First-principles data

- h-boron nitride (P63/mmc, No. 194), pair made of a substitutional silicon impurity at the boron site and a substitutional carbon impurity at the boron site (SiB–CB), at the measured lattice, charge +1, spin 1/2, about C1 symmetry, nucleus: B with 3 N at 1.43 to 1.46 Å, 2.64 Å from the atom with the most spin: PBEsol on HSE06 geometries ¹¹B isotropic HFCC -1.54 MHz, ¹¹B anisotropic hyperfine constant b (A∥ = a + 2b) -0.67 MHz, CQ(¹¹B) 3.39 MHz, Voronoi spin population of the atom 0.008 electrons
- wurtzite AlN (P63mc), B on Al's site next to a vacancy of N, charge +2, spin 1/2, about Cs symmetry, nucleus: B with 3 N at 1.52 to 1.53 Å, part of the defect, 3.68 Å from the atom with the most spin: r2SCAN on HSE06 geometries (remark: in a test radical the isotropic part was over 25% off the all-electron value) ¹¹B isotropic HFCC 0.13 MHz, ¹¹B anisotropic hyperfine constant b (A∥ = a + 2b) 0.71 MHz
- sinoite (disilicon dinitride oxide), pair made of a substitutional boron impurity at the silicon site and a substitutional aluminum impurity at the silicon site (BSi–AlSi), charge +1, spin 3/2, about C1 symmetry, nucleus: B with 1 O at 1.43 Å and 3 N at 1.54 to 1.66 Å, part of the defect, 1.59 Å from the atom with the most spin: HSE06 (remark: in a test radical the isotropic part was over 25% off the all-electron value) ¹¹B isotropic HFCC -11.4 MHz, ¹¹B anisotropic hyperfine constant b (A∥ = a + 2b) 0.61 MHz
- hafnium silicate (HfSiO4) (I41/amd, No. 141), pair made of a silicon antisite on the hafnium site and a substitutional boron impurity at the silicon site (SiHf–BSi), charge -2, spin 1/2, about Cs symmetry, nucleus: B with 4 O at 1.46 to 1.54 Å, part of the defect, 2.41 Å from the atom with the most spin: PBEsol on HSE06 geometries ¹¹B isotropic HFCC 0.06 MHz, ¹¹B anisotropic hyperfine constant b (A∥ = a + 2b) 0.59 MHz, CQ(¹¹B) 0.66 MHz, Voronoi spin population of the atom 0.002 electrons
- beta-silicon carbide, pair made of a substitutional boron impurity at the carbon site and a substitutional aluminum impurity at the silicon site (BC–AlSi), 3C polytype, charge -1, spin 1/2, about C3v symmetry, nucleus: B with 3 Si at 1.91 Å and 1 Al at 2.13 Å, part of the defect and with the most spin: DD-PBE0 on HSE06 geometries ¹¹B isotropic HFCC 18.3 MHz, ¹¹B anisotropic hyperfine constant b (A∥ = a + 2b) 30.6 MHz, CQ(¹¹B) 2.29 MHz, Voronoi spin population of the atom 0.461 electrons
- wurtzite GaN (P63mc), B on Ga's site next to Sc on Ga's site, charge +1, spin 1/2, about Cs symmetry, nucleus: B with 3 N at 1.49 to 1.53 Å, part of the defect, 2.82 Å from the atom with the most spin: HSE06 (remark: in a test radical the isotropic part was over 25% off the all-electron value) ¹¹B isotropic HFCC -0.27 MHz, ¹¹B anisotropic hyperfine constant b (A∥ = a + 2b) 0.65 MHz